DFT results

Crystal; Case; Functional; Remark; Result
a 5-atom W cluster on bare IrO2(110); lowest form found, unreacted with the surface; DFT (PBEsol); "the same calculation in r2SCAN+rVV10 missed its lab check; rests on an intact structure that is metastable against reacting with the surface; the thin slab distorts"; "E/atom above the bulk metal 1.26 eV; per-atom atomization energy of the supported cluster, to free atoms and the bare surface 7.88 eV; E_frag (3 + 2 atoms, fragments adsorbed) 0.53 eV"
Fe4 cluster adsorbed on monolayer MoTe₂; best structure from the search, no reaction with the substrate; rev-vdW-DF2; "the same calculation in r2SCAN+rVV10 missed its lab check; rests on an intact structure that is metastable against reacting with the surface; a cluster changed between flat and heaped in this method; the flat form isn't level"; "E/atom above the bulk metal 2.20 eV; per-atom atomization energy of the supported cluster, to free atoms and the bare surface 2.83 eV; E_frag (2 + 2 atoms, fragments adsorbed) 0.54 eV"
Co_6 cluster on the bare (0001) surface of hexagonal La₂O₃; best structure from the search, no reaction with the substrate; r2SCAN+rVV10; "this method missed its lab check; the reference is hcp Co, though this method puts fcc lower"; E/atom above the bulk metal 1.72 eV